Within r2SCAN+rVV10, Mg/Mo co-substituted GaN in the layered hexagonal phase, kept flat, with cation-site fractions of 25% and 8.33%, respectively (fully relaxed, single Ga32Mg12Mo4N48 SQS) (remark: not checked against measurements; an electronic state is unsure) is found to have a unit-cell edge length a of 3.398 Å and a cell parameter c of 4.563 Å. One Cl2 molecule in SiO2 (amorphous, ordinary density, from bond switching) (at one cell's bottleneck, in a ring of 7 Si and 7 O atoms, centred 1.94 Å from the nearest atom of the undisturbed glass, closest contact Cl to O 2.66 Å) was studied in transition-state theory on r2SCAN+rVV10 (remark: not checked against measurements; the glass is a bond-switching model; uncertain by an order of magnitude or more; a real film may be far more permeable), where its log_10 of the 200 °C dilute-gas permeability through that cell, expressed in mol s⁻¹ m⁻¹ Pa⁻¹ equals -35.5, its log_10 of the 400 °C dilute-gas permeability through that cell, expressed in mol s⁻¹ m⁻¹ Pa⁻¹ equals -29.8 and its log_10 of the 900 °C dilute-gas permeability through that cell, expressed in mol s⁻¹ m⁻¹ Pa⁻¹ equals -23.9. CH3N(CH3)CH2CHNCH3 adsorbed on Al-terminated NiAl(100) was studied in detailed balance with unit sticking on r2SCAN+rVV10//rev-vdW-DF2 (remark: the same calculation in rev-vdW-DF2 missed its lab check on binding energies), where its log₁₀ of the desorption rate coefficient in s⁻¹ at 200 °C equals -18.5, its log₁₀ of the desorption rate coefficient in s⁻¹ at 300 °C equals -11.7 and its log₁₀ of the desorption rate coefficient in s⁻¹ at 400 °C equals -7.0. Within r²SCAN, Pb on Al's site in GaAl7N8 [Cm] (an ordered alloy, on the 2a site with 4 N neighbours at a mean 1.90 Å) is found to have a net atomic charge of Pb from Bader analysis, defect charge state +1 of 1.62 e, a net atomic charge of Pb from Bader analysis, defect charge state 0 of 1.23 e and a net atomic charge of Pb from Bader analysis, defect charge state -1 of 0.95 e. Ni on the Y site in cubic Y2O3 (on Y bonded to 6 O at 2.28 Å on average, magnetization 2 μB per cell at charge -1 and 1 μB per cell at charge -2, not the lowest-energy form at charge -2) was studied in r²SCAN, where its ΔQ in the one-dimensional configuration coordinate diagram (-1/-2) equals 8.51 amu^½ Å and its largest atomic displacement between the -1 and -2 charge states equals 1.00 Å. Within PBEsol ΔSCF on r2SCAN+rVV10 geometries, an O atom (in C5H7O2; bonded to C, and to Si of the surface; one of 2 alike) of reacted acetylacetone (enol) (split into C5H7O2 (on Si) and H (on Si)) on bare 2×2 adatom–rest-atom reconstructed (111) face of Si (coverage = 0.65/nm2) (remark: the real surface's full reconstruction is left out; other products may be lower; less sure, as electrons probably drifted into a level that the hole pulls down) is found to have an O 1s core-level binding energy (CLBE, from the surface's pre-adsorption vacuum level, aligned to one measured peak) of 537.58 eV. Au on the Ba site in tetragonal TiBaO3 (Δμi = 0 for all elements, relative to the elemental phases) was studied in r2SCAN with HSE06 band edges (remark: the perfect host is probably unstable at 0 K; not checked against measurements), where its energy of defect formation with the Fermi level at the gap centre equals 8.26 eV and its favored charge state for the Fermi level at the gap center equals 1 e. Pmc21 MgZnO2 doped with 1.3×10^21 cm^-3 Sn on Mg sites (6.25% substitution) (atomically ordered alloy, neutral dopants on a regular lattice, r2SCAN cell of the dopant-free crystal, SOC off) was studied in r²SCAN (remark: not checked against measurements; the conduction band edge is ill-defined), where its E(lowest split CBM level, doped) − E_CBM(undoped) equals -1.389 eV, its spectral weight of the lowest level of the split conduction band edge equals 34 %, its doping-induced shift of the second-lowest level of the split conduction band edge equals 0.559 eV and its spectral weight of the first excited sublevel of the split conduction band minimum (CBM) equals 63 %.